Simulation summary

With DD-r2SCAN, we obtain for a W–Al defect pair (W_{Hf}–Al_{Hf}) in m-HfO2 (ground-state configuration in each charge state) (remark: not checked against measurements) a relaxation volume in charge state -1 with the Fermi level at the valence band maximum of -5.9 Å3 and a defect relaxation volume in charge state -1 at E_F = E_CBM of -7.1 Å3.

With DFT-r2SCAN, we obtain for Y on Zr's site next to Y on Zr's site in monoclinic ZrO2 (P21/c) (in its lowest form at each charge) (remark: not checked against measurements) a defect relaxation volume for q = 0 of 12.2 Å3, a formation energy sensitivity to equibiaxial tensile strain in the (001) plane for the defect with charge 0, ∂E_form/∂ε of -257 meV/% and a strain derivative of the defect formation energy under uniaxial tension along [100], charge state 0 of -106 meV/%.

With DFT-HSE06, we obtain for vanadium on the Y site in cubic Y2O3 (Ia-3, #206) (ground-state configuration in each charge state) (remark: not checked against measurements) a relaxation volume in charge state +1 with the Fermi level at the valence band maximum of -14.3 Å3 and a defect relaxation volume in charge state +1 at E_F = E_CBM of -9.7 Å3.

With DFT-r2SCAN, we obtain for a P–P defect pair (P_{Si}–P_{Si}) in zircon (ZrSiO4) (ground-state configuration in each charge state) (remark: the pair may not be bound; not checked against measurements) a relaxation volume in charge state -2 with the Fermi level at the valence band maximum of 10.6 Å3, a defect relaxation volume in charge state -2 at E_F = E_CBM of 1.8 Å3, a dΔE_f/dε for (001) in-plane biaxial strain (positive in tension), q = -2, ε_F = 0 at the VBM of -53 meV/%, a rate of change of the formation energy with uniaxial-stress tensile strain along [100], q = -2, Fermi energy at the valence band edge, lowest value over orientations of -34 meV/% and a max. dE_f/dε over orientations (uniaxial stress ∥ [100], tensile ε > 0, q = -2, E_F = E_VBM) of -16 meV/%.

With DD-r2SCAN, we obtain for a F–F defect pair (F_{O}–F_{O}) in θ-Al2O3 (ground-state configuration in each charge state) (remark: not checked against measurements) a defect relaxation volume for q = 0 of 5.8 Å3, a formation energy sensitivity to equibiaxial tensile strain in the (001) plane for the defect with charge 0, ∂E_form/∂ε of -119 meV/% and a strain derivative of the defect formation energy under uniaxial tension along [100], charge state 0 of -25 meV/%.

With DD-r2SCAN, we obtain for a Ga–C defect pair (Ga_{As}–C_{As}) in zinc-blende GaAs (F-43m, #216) (ground-state configuration in each charge state) (remark: the spin is unsure) a defect relaxation volume for q = 0 of -18.1 Å3, a min. slope of formation energy vs. (001) biaxial tensile strain across orientational variants of the defect, charge 0 of 73 meV/%, a maximum dE_f/dε over defect orientations for biaxial tensile strain in the (001) plane, charge state 0 of 130 meV/%, a strain derivative of the defect formation energy for uniaxial stress along [110] (tensile strain positive), charge state 0, minimum over defect orientations of 3 meV/% and a rate of change of the formation energy with uniaxial-stress tensile strain along [110], q = 0, highest value over orientations of 85 meV/%.

With DD-r2SCAN, we obtain for Rh on the Mg site (Rh_{Mg}) in B1 MgO (ground-state configuration in each charge state) (remark: not checked against measurements) a relaxation volume in charge state +1 with the Fermi level at the valence band maximum of 0.8 Å3, a defect relaxation volume in charge state +1 at E_F = E_CBM of 11.1 Å3, a dΔE_f/dε for (001) in-plane biaxial strain (positive in tension), q = +1, ε_F = 0 at the VBM of -12 meV/% and a dE_f/dε (uniaxial stress ∥ [110], tensile ε > 0, q = +1, E_F = E_VBM) of -6 meV/%.

Calculations on an Y–O defect pair (Y_{Ca}–O_{F}) in fluorite CaF2 (ground-state configuration in each charge state) with DD-r2SCAN (remark: not checked against measurements) yield a relaxation volume in charge state +1 with the Fermi level at the valence band maximum of 2.5 Å3 and a defect relaxation volume in charge state +1 at E_F = E_CBM of 13.8 Å3.